clean TiN(100) surface, trihydrido(trimethylamine)aluminium adsorbed, surface cell area 1.16 nm² by RPBE//r2SCAN+rVV10 (remark: not checked against measurements; its electronic state is in doubt) => molecular E_ads, negative for exothermic adsorption -0.87 eV
chlorinated monoclinic HfO2(-111), with 2.3 terminal Cl and 6.9 bridging Cl per nm², MoO2Cl2 adsorbed, 1.31 nm² cell by optB88-vdW//r2SCAN+rVV10 (remark: not checked against measurements; includes the strain of a crowded layer) => molecular E_ads, negative for exothermic adsorption -0.53 eV
bare W(110), tricarbonyl(trimethylenemethane)ruthenium adsorbed on a full inhibitor layer of butanethiol (bound by BuSH → C4H9S* + ½ H2; 6.1 per nm²), 1.48 nm² cell by rev-vdW-DF2//r2SCAN+rVV10 (remark: not checked against measurements) => molecular E_ads, negative for exothermic adsorption -0.26 eV
α-cristobalite SiO₂(101) surface with 4.9 Cl atoms per nm², bis(ethylbenzene)molybdenum adsorbed, surface cell area 1.63 nm² by rev-vdW-DF2//r2SCAN+rVV10 (remark: not checked against measurements) => molecular E_ads, negative for exothermic adsorption -0.58 eV